Simulation summary

- CaTiO3 (Pm-3m, no. 221), in the PbTiO3 lattice: revPBE reciprocal of the direction-averaged inverse hole effective mass 1.272 m_e
- Ge4S2SeTe (Pm, no. 6): rSCAN reciprocal of the direction-averaged inverse hole effective mass 0.517 m_e
- YSc2In2N5 (R-3m, no. 166), +1.6% (0001) biaxial strain, out-of-plane dimension fixed: PBE reciprocal of the direction-averaged inverse hole effective mass 0.426 m_e
- SbNbO4 (Cmmm, no. 65): r2SCAN reciprocal of the direction-averaged inverse hole effective mass 0.797 m_e
- Sr3HfSn2O9 (P4/mmm, no. 123), in the Sr3HfTi2O9 lattice: r2SCAN reciprocal of the direction-averaged inverse hole effective mass 1.351 m_e
- In2GaAlN4 (Cm): revPBE reciprocal of the direction-averaged inverse hole effective mass 0.272 m_e
- HfZrTi2S8 (P2/m, no. 10): r2SCAN+D3(BJ) reciprocal of the direction-averaged inverse hole effective mass 0.670 m_e
- CSiO4 (P21, no. 4): revPBE (remark: doubtful) reciprocal of the direction-averaged inverse hole effective mass 2.696 m_e
- H2ZrTeO6 (R-3, no. 148), at 16 GPa: GLLB-SC (remark: doubtful) reciprocal of the direction-averaged inverse hole effective mass 1.378 m_e
- ZnSnO3 (R3c, no. 161), -3.6% (0001) biaxial strain, out-of-plane dimension fixed: rev-vdW-DF2 reciprocal of the direction-averaged inverse hole effective mass 1.953 m_e, elastic strain energy 40.35 meV per atom, average in-plane stress (tensile positive) -17.25 GPa
- GeSiN2O (Cm, no. 8), -3% [100] uniaxial strain: PBE (remark: doubtful) reciprocal of the direction-averaged inverse hole effective mass 3.528 m_e
- SnSi4C5 (I-4, no. 82): PBE reciprocal of the direction-averaged inverse hole effective mass 0.481 m_e